Calculations on SrMoF5 (space group C2/c) with r²SCAN+U yield an average electron effective mass of 1.40 mₑ.
With r2SCAN, we obtain for SrCuGaF6 (space group C2, #5) an E_above_hull of 119 meV per atom, a cohesive energy per atom of 4.45 eV/atom and a crystallographic density Dx of 4.30 g/cc.
Calculations on TlInO3 (space group R-3, #148) with r2SCAN yield an electron density-of-states effective mass of 0.11 mₑ, a 300 K effective density of conduction-band states NC of 9.2e+17 per cm³, a spacing of the two lowest CBs of 3.53 eV, a mh* of 3.7 mₑ, a density of states effective mass of holes of 13 mₑ and an effective DOS Nv (T = 300 K) of 1.2e+21 per cm³.
With r²SCAN+rVV10, we obtain for YAuBi2 (space group I4/mmm, #139) a partial DOS of Y 4d states at EF per eV and Y atom of 0.38, a partial DOS of Au 5d states at EF per eV and Au atom of 0.065, a partial DOS of Bi 6s states at EF per eV and Bi atom of 0.032 and a partial DOS of Bi 6p states at EF per eV and Bi atom of 0.44.